Calculated properties

r2SCAN run on Lu2Cu2SrPbTe6 in Amm2 (remark: doubtful: two programs disagree under PBEsol) finished: electron effective mass = 0.49 m_e